With r²SCAN+rVV10, we obtain for (001)-oriented polar orthorhombic ZrO2 (space group Pca2_1) between short-circuited titanium-terminated TiN(111) electrodes (8 cation planes thick, rock-salt TiN strained to fit the film, abrupt single-domain model, polarization counted from cubic fluorite, with 1/2 O removed for each outermost cation at its top interface, polarized toward the top interface, at the interface that the polarization points away from) (remark: not checked against measurements) an interfacial O–Ti contact density (O in the film, Ti in the electrode) of 22.5 per nm², a shortest O(film)–Ti(electrode) distance of 2.08 Å, an average O–Ti contact length (O in the film, Ti in the electrode) of 2.15 Å, an interfacial Zr–Ti contact density (Zr in the film, Ti in the electrode) of 26.3 per nm², a shortest Zr(film)–Ti(electrode) distance of 2.92 Å and an average Zr–Ti contact length (Zr in the film, Ti in the electrode) of 3.45 Å.
Calculations on a shorted capacitor of polar (Pca21) Hf0.5Zr0.5O2 (001) on Ti-ended TiN(111) and under Al(111) (8 cation planes thick, ordered alloy, rock-salt TiN and fcc Al strained to fit the film, abrupt single-domain model, polarization counted from cubic fluorite, polarized away from the top interface, at the interface that the polarization points toward) with r²SCAN+rVV10 (remark: not checked against measurements; the top electrode is strained by up to 6.9%; an electrode reconstructed; the film became distorted at an interface; the film reconstructed here) yield an interfacial O–Ti contact density (O in the film, Ti in the electrode) of 22.7 per nm², a shortest O(film)–Ti(electrode) distance of 2.09 Å, an average O–Ti contact length (O in the film, Ti in the electrode) of 2.18 Å, an interfacial Hf–Ti contact density (Hf in the film, Ti in the electrode) of 12.6 per nm², a shortest Hf(film)–Ti(electrode) distance of 2.87 Å and an average Hf–Ti contact length (Hf in the film, Ti in the electrode) of 3.27 Å.
With r²SCAN+rVV10, we obtain for a shorted capacitor of polar (Pca21) Hf0.5Zr0.5O2 (001) on Ti-ended TiN(111) and under Ir(111) (8 cation planes thick, ordered alloy, rock-salt TiN and fcc Ir strained to fit the film, abrupt single-domain model, polarization counted from cubic fluorite, polarized away from the top interface, at the interface that the polarization points toward) (remark: not checked against measurements; the top electrode is strained by up to 6.9%; the film became distorted at an interface; the film reconstructed here) an interfacial O–Ti contact density (O in the film, Ti in the electrode) of 22.7 per nm², a shortest O(film)–Ti(electrode) distance of 2.08 Å, an average O–Ti contact length (O in the film, Ti in the electrode) of 2.18 Å, an interfacial Hf–Ti contact density (Hf in the film, Ti in the electrode) of 12.6 per nm², a shortest Hf(film)–Ti(electrode) distance of 2.88 Å and an average Hf–Ti contact length (Hf in the film, Ti in the electrode) of 3.29 Å.
With r²SCAN+rVV10, we obtain for (001)-oriented polar orthorhombic Hf0.5Zr0.5O2 (space group Pca2_1) between short-circuited nitrogen-terminated TiN(111) electrodes (8 cation planes thick, ordered alloy, rock-salt TiN strained to fit the film, abrupt single-domain model, polarization counted from cubic fluorite, with 1/2 H added for each outermost cation at its top interface, polarized away from the top interface, at the interface that the polarization points toward) (remark: not checked against measurements; an electrode reconstructed; the film reconstructed here) an interfacial O–Ti contact density (O in the film, Ti in the electrode) of 1.3 per nm², a shortest O(film)–Ti(electrode) distance of 2.04 Å, an average O–Ti contact length (O in the film, Ti in the electrode) of 2.04 Å, an interfacial Hf–N contact density (Hf in the film, N in the electrode) of 6.3 per nm², a shortest Hf(film)–N(electrode) distance of 2.23 Å and an average Hf–N contact length (Hf in the film, N in the electrode) of 2.52 Å.
With r²SCAN+rVV10, we obtain for (001)-oriented polar orthorhombic HfO2 (space group Pca2_1) between short-circuited titanium-terminated TiN(111) electrodes (8 cation planes thick, rock-salt TiN strained to fit the film, abrupt single-domain model, polarization counted from cubic fluorite, with 1/2 O removed for each outermost cation at its top interface, polarized away from the top interface, at the interface that the polarization points toward) (remark: not checked against measurements) an interfacial O–Ti contact density (O in the film, Ti in the electrode) of 12.7 per nm², a shortest O(film)–Ti(electrode) distance of 1.97 Å, an average O–Ti contact length (O in the film, Ti in the electrode) of 2.12 Å, an interfacial Hf–Ti contact density (Hf in the film, Ti in the electrode) of 28.0 per nm², a shortest Hf(film)–Ti(electrode) distance of 2.84 Å and an average Hf–Ti contact length (Hf in the film, Ti in the electrode) of 3.30 Å.